Nb-V-Rh compound NbV₃Rh₁₂ [Im3̄m] by mBEEF (remark: doubtful: it includes the strain energy of another functional's geometry) -> formation energy -0.5 eV/atom
Al₆OS₂Se₆ [Imm2] by SevenNet-0 (machine-learned potential) -> formation energy -1.1 eV/atom
yttrium lithium germanide Y₃Li₄Ge₄ [Immm] by DFT (r2SCAN) -> formation energy -0.8 eV/atom
Cu₂O₂Se₂Sr₂Zn [I4/mmm] by hybrid DFT (HSE06) (remark: doubtful: it includes the strain energy of another functional's geometry) -> formation energy -1.6 eV/atom
Co-Cu-Pd compound Co₁₂Cu₃Pd [P6̄m2] by MACE-MPA-0 (machine-learned potential) -> formation energy 0.1 eV/atom
Ta2WAl [P4/mmm] by PET-MAD-S 1.6 (machine-learned potential) -> formation energy -0.1 eV/atom
Fe-Co-Pt-Cu compound FeCo₄Pt₆Cu [Pmm2] by vdW-DF2 (remark: doubtful: it includes the strain energy of another functional's geometry) -> formation energy 0.1 eV/atom
lithium tin chloride LiSnCl₃ [P1] by MACE-MPA-0 (machine-learned potential) -> formation energy -1.4 eV/atom
Pd-Cu-Al compound PdCu₂Al [P4/mmm] by SCAN+rVV10 -> formation energy -0.5 eV/atom
BaHIO [P6₃mc] by hybrid DFT (HSE06) -> formation energy -2.0 eV/atom
Zr3S2Se2Te2 [P3m1], P3m1 order with 17% unlike pairs by PET-OMAD-S (machine-learned potential) (remark: doubtful: it includes the strain energy of another functional's geometry) -> formation energy -1.3 eV/atom
tantalum ruthenium germanide TaRu₄Ge₃ [I4/mmm] by GAM -> formation energy -0.5 eV/atom
ordered Mg₀.₄Cd₀.₆S₀.₈Te₀.₂ [R3m] by DFT-PBEsol -> formation energy -0.8 eV/atom
vanadium titanium tantalum germanide VTiTaGe₃ [Imm2] by DFT (r2SCAN) -> formation energy -0.1 eV/atom
Ru9Mo [P-6m2] by SevenNet-0 (machine-learned potential) -> formation energy 0.0 eV/atom
ordered RuSi₀.₅Ge₀.₅ [P3m1] by rev-vdW-DF2 (remark: doubtful: it includes the strain energy of another functional's geometry) -> formation energy -0.4 eV/atom